First-principles data

formula; symmetry; theory; net magnetic moment μ [Bohr magnetons per atom]
Ni2Ir3TaO12; Cmmm, orthorhombic; r²SCAN; 0.00
YScMg2B2; P-4m2; r²SCAN; 0.00
Ca3Ta2Nb4O12; Pmm2, orthorhombic; PBEsol; 0.00
cobalt monosulfide; F-43m, cubic; r²SCAN; 0.00
PtGa4; Im-3m, cubic; revTPSS; 0.00
Li3TaTe4; I-42m, tetragonal; r²SCAN; 0.00
Al4As2S3; P1, triclinic; r2SCAN+rVV10; 0.00
SrPt2AuB; P4mm; r²SCAN; 0.00
BiAsTeSeS; R3m; rev-vdW-DF2; 0.00
MgNbO3; R-3, rhombohedral; r²SCAN; 0.00
copper(II) tantalate; P2_1/c, monoclinic; r2SCAN+U; 0.00
Nb3MoC4; Cmmm, orthorhombic; r²SCAN; 0.00
α-bismuth tetratitanate; -; r2SCAN+U; 0.00
Y2PaRh2; C2/c, monoclinic; PBEsol; 0.00
magnesium germanium nitride; I-42d, tetragonal; r2SCAN+rVV10; 0.00
Sr2C12HF; P-6m2, hexagonal; r²SCAN; 0.00